Calculated properties

Within BLYP+D3(BJ), ordered MgS$_{0.25}$Se$_{0.75}$ (space group Pmm2) is found to have a Debye temperature from elastic wave velocities of 272.2 K.
SrIn2O4 (space group I4/mmm) was studied in rev-vdW-DF2, where its Debye temperature from elastic wave velocities equals 390.2 K.
TiAl3-type Pd$_3$In (space group I4/mmm) was studied in PBEsol, where its Debye temperature from elastic wave velocities equals 287.5 K.
Within PBEsol, TlHgSbBr6 (space group P312) is found to have a Debye temperature from elastic wave velocities of 94.60 K.
Within PBEsol, LaCoIrAsP (space group C222) is found to have a Debye temperature from elastic wave velocities of 278.5 K.
ordered Hf$_{0.5}$Zr$_{0.5}$MoSi (space group Pmn2$_1$) was studied in PBEsol, where its Debye temperature from elastic wave velocities equals 457.0 K.
Pt2ZnSi2 (space group C2/m) was studied in PBEsol, where its Debye temperature from elastic wave velocities equals 316.5 K.
CdSbSe$_2$Cl (space group C2/m) was studied in HSE06, where its Debye temperature from elastic wave velocities equals 180.9 K.
Zr2WAl (space group P4/mmm) was studied in PBEsol, where its Debye temperature from elastic wave velocities equals 329.6 K.
Within PBEsol, Ni$_2$AuIn (space group P4/mmm) is found to have a Debye temperature from elastic wave velocities of 319.3 K.
Within PBEsol, CrOs$_3$ (space group Pmmn) is found to have a Debye temperature from elastic wave velocities of 482.1 K.
Within r2SCAN, La$_2$GaTe (space group Cmcm) is found to have a Debye temperature from elastic wave velocities of 230.3 K.
the indium gallium aluminum antimonide InGaAl₅Sb₇ (space group R3m, #160) was studied in PBEsol, where its Debye temperature from elastic wave velocities equals 261.2 K.
Within PBEsol, PtAgRu$_6$ (space group P2/m) is found to have a Debye temperature from elastic wave velocities of 464.7 K.
Within r2SCAN, RbSbF$_4$ (space group C2) (on the lattice of CsSbF4) is found to have a Debye temperature from elastic wave velocities of 138.4 K.
Within PBEsol, Li$_2$HgSiS$_3$Se (space group Cm) is found to have a Debye temperature from elastic wave velocities of 247.1 K.
Ir$_2$Ta (space group Pnma) was studied in r2SCAN, where its Debye temperature from elastic wave velocities equals 370.5 K.
CsK$_2$I$_3$ (space group P-3m1) was studied in r2SCAN, where its Debye temperature from elastic wave velocities equals 118.6 K.
Within BEEF-vdW, MgPbSnS$_3$ (space group P3m1) is found to have a Debye temperature from elastic wave velocities of 275.5 K.
Ag$_2$CuAl (space group P4/mmm) (on the lattice of Ni2CuAl) was studied in HSE06, where its Debye temperature from elastic wave velocities equals 392.1 K.
Within PBEsol, Al2TiN3 (space group Cmmm) (on the lattice of Sc2TiN3) is found to have a Debye temperature from elastic wave velocities of 739.3 K.
europium(II) iodide (EuI$_2$) (space group Pnma) was studied in PBEsol, where its Debye temperature from elastic wave velocities equals 126.9 K.
Within HSE06, zinc telluride (ZnTe) (space group R3m) is found to have a Debye temperature from elastic wave velocities of 225.0 K. As measured, ZnTe (zincblende, F-43m) has a Debye temperature of 223 K (from elastic constants, low-temperature limit).
Within r2SCAN, L21 MnCo$_2$Al is found to have a Debye temperature from elastic wave velocities of 589.5 K.
Within r2SCAN, ordered Hf$_{0.5}$Zr$_{0.5}$O$_2$ (space group Pm) is found to have a Debye temperature from elastic wave velocities of 494.9 K.
Within PBEsol, WPtGe (space group Pnma) is found to have a Debye temperature from elastic wave velocities of 275.2 K.
Within PBEsol, Ga$_2$PN (space group Pmc2$_1$) is found to have a Debye temperature from elastic wave velocities of 491.8 K.
MgAgZn$_2$S$_4$ (space group Ama2) was studied in PBEsol, where its Debye temperature from elastic wave velocities equals 257.3 K.
SrLiSb (space group P6$_3$/mmc) was studied in WC, where its Debye temperature from elastic wave velocities equals 288.0 K.
NbIr2Co (space group Ama2) was studied in PBEsol, where its Debye temperature from elastic wave velocities equals 447.2 K.
SrLi$_2$Y$_3$S$_6$ (space group C2/m) was studied in PBEsol, where its Debye temperature from elastic wave velocities equals 378.8 K.
Within PBEsol, HfNb$_4$ (space group C2/m) (on the lattice of TiNb4) is found to have a Debye temperature from elastic wave velocities of 252.8 K.